compound  space group  system  experiment  method  remark  result
CdHe2HfF6  Fm-3m  -  -  r2SCAN  -  lowest zone-centre optic mode frequency (negative when imaginary) 38.72 1/cm; average electronic part of the relative permittivity 2.047; directionally averaged long-wavelength refractive index 1.431; Δn (ne − no) 0.000
rhombohedral iridium nickel silicide (IrNiSi4)  R-3m  -  -  HSE06  -  lowest zone-centre optic mode frequency (negative when imaginary) 81.73 1/cm
rhombohedral indium scandium aluminum nitride (InScAl3N5)  R3m  uniaxial ε_[0001] = +2.4%, ε⊥ = 0  -  PBEsol  -  lowest zone-centre optic mode frequency (negative when imaginary) 71.40 1/cm; average electronic part of the relative permittivity 5.887; directionally averaged long-wavelength refractive index 2.426
YNbO4  Cmc21  on the lattice of LaNbO4  -  r2SCAN  -  lowest zone-centre optic mode frequency (negative when imaginary) -27.92 1/cm; average electronic part of the relative permittivity 4.684; directionally averaged long-wavelength refractive index 2.164
orthorhombic La2OTe2  Ibam  -  -  MACE-MPA-0 (machine-learned potential)  -  lowest zone-centre optic mode frequency (negative when imaginary) 56.54 1/cm
rhombohedral AlCdSbS  R3m  -  -  MACE-MPA-0+D3(BJ) (machine-learned potential)  -  lowest zone-centre optic mode frequency (negative when imaginary) 42.54 1/cm
rhombohedral scandium indium sulfide (Sc2In2S)  R-3m  -  -  HSE06  -  lowest zone-centre optic mode frequency (negative when imaginary) 48.42 1/cm
monoclinic Ba2CN2Br2  C2/m  -  -  PBEsol  -  lowest zone-centre optic mode frequency (negative when imaginary) 61.02 1/cm; average electronic part of the relative permittivity 3.503; directionally averaged long-wavelength refractive index 1.872
tetragonal beryllium cadmium sulfide (BeCd4S5)  I-4  -  -  r2SCAN  -  lowest zone-centre optic mode frequency (negative when imaginary) 62.96 1/cm; average electronic part of the relative permittivity 5.454; directionally averaged long-wavelength refractive index 2.336; Δn (ne − no) 0.008
rhombohedral Hf2IrCo3 intermetallic  R-3m  -  -  PET-OMat-S (machine-learned potential)  -  lowest zone-centre optic mode frequency (negative when imaginary) 74.28 1/cm
Cd2Hg2ZnS5  I-4m2  -  -  MACE-MPA-0 (machine-learned potential)  -  lowest zone-centre optic mode frequency (negative when imaginary) 28.32 1/cm
orthorhombic ScAgAlSn intermetallic  Pmmm  -  -  PET-OMat-S (machine-learned potential)  -  lowest zone-centre optic mode frequency (negative when imaginary) 71.23 1/cm
monoclinic Zn3CdSe2Te2  Pm  biaxial ε∥ = -2.4%, (010) plane  -  HSE06  -  lowest zone-centre optic mode frequency (negative when imaginary) 39.70 1/cm
cubic gadolinium scandium oxide (Gd3ScO)  Pm-3m  under 3 GPa  -  HSE06  not the ground state  lowest zone-centre optic mode frequency (negative when imaginary) 95.84 1/cm
orthorhombic cadmium tin oxide (CdSn3O4)  Amm2  biaxial ε∥ = +2%, (001) plane  -  HSE06+D3(BJ)  -  lowest zone-centre optic mode frequency (negative when imaginary) 76.90 1/cm
triclinic Sn3As2SeS5  P1  +1% biaxial strain parallel to (010), zero out-of-plane strain  -  PET-OMAD-S (machine-learned potential)  -  lowest zone-centre optic mode frequency (negative when imaginary) 44.29 1/cm
trigonal Sc2MgGeO6  P-3m1  biaxial ε∥ = -0.8%, (0001) plane  -  GAM  -  lowest zone-centre optic mode frequency (negative when imaginary) -26.95 1/cm
CsKAg2ZrS4  P2  +2.4% biaxial strain in the (010) plane  -  PBEsol  -  lowest zone-centre optic mode frequency (negative when imaginary) 16.79 1/cm; average electronic part of the relative permittivity 4.763; directionally averaged long-wavelength refractive index 2.182
InGa3N3As  Cm  +1% biaxial strain in the (010) plane  -  PET-OMat-S (machine-learned potential)  -  lowest zone-centre optic mode frequency (negative when imaginary) 74.99 1/cm
tetragonal Ti3NbZn2 intermetallic  P4/mmm  -  -  r2SCAN  -  lowest zone-centre optic mode frequency (negative when imaginary) 110.2 1/cm
tetragonal CaYPt2 intermetallic  P4/mmm  under uniaxial strain of -0.75% in the [001] direction  -  HSE06  -  lowest zone-centre optic mode frequency (negative when imaginary) 70.63 1/cm
orthorhombic B3N2As  C222  -  -  PBEsol  -  lowest zone-centre optic mode frequency (negative when imaginary) 243.5 1/cm; lattice thermal conductivity (κxx + κyy + κzz)/3 at 300 K 33.09 W/(m·K); average lattice thermal conductivity of the isotopically pure crystal at 300 K 33.54 W/(m·K)
tetragonal Si13C  I-4m2  -  -  PET-OMat-S (machine-learned potential)  -  lowest zone-centre optic mode frequency (negative when imaginary) 90.15 1/cm
orthorhombic Rh5Pb3 intermetallic  Cmmm  -  -  HSE06  -  lowest zone-centre optic mode frequency (negative when imaginary) 71.51 1/cm
orthorhombic strontium magnesium zinc fluoride (SrMgZn2F8)  Cmmm  -  -  PET-MAD-S 1.6 (machine-learned potential)  -  lowest zone-centre optic mode frequency (negative when imaginary) -44.82 1/cm
Mg5Se4Te  R3m  -  -  HSE06  -  lowest zone-centre optic mode frequency (negative when imaginary) 31.73 1/cm
zinc-blende MgSe  F-43m  +1.5% biaxial strain in the (001) plane  unstrained MgSe (rock salt, Fm-3m): refractive index 2.44 (at 589 nm); unstrained MgSe (rock-salt, Fm-3m): electronic permittivity 5.95  r2SCAN  -  lowest zone-centre optic mode frequency (negative when imaginary) 264.0 1/cm; average electronic part of the relative permittivity 4.244; directionally averaged long-wavelength refractive index 2.060; Δn (ne − no) -0.007
orthorhombic Pt2CuAl intermetallic  Cmmm  -  -  GAM  -  lowest zone-centre optic mode frequency (negative when imaginary) -25.85 1/cm
SnSTe  C2/m  +1.6% biaxial strain in the (100) plane, other dimensions held  -  rVV10  -  lowest zone-centre optic mode frequency (negative when imaginary) 50.09 1/cm
CrAu3  Pm-3m  -  -  rVV10  -  lowest zone-centre optic mode frequency (negative when imaginary) 75.03 1/cm
rhombohedral zinc hafnium oxide (ZnHfO3)  R3c  -  -  PBEsol  -  lowest zone-centre optic mode frequency (negative when imaginary) 78.71 1/cm; average electronic part of the relative permittivity 4.831; directionally averaged long-wavelength refractive index 2.198; Δn (ne − no) -0.032
tetragonal calcium zinc germanide (CaZn3Ge)  I4mm  -  -  PET-OMat-S (machine-learned potential)  -  lowest zone-centre optic mode frequency (negative when imaginary) 85.85 1/cm